ScSeF [#12] by SevenNet-l3i5+D3(BJ) (machine-learned potential) (remark: without LO-TO splitting) -> ω_max(Γ) 320 1/cm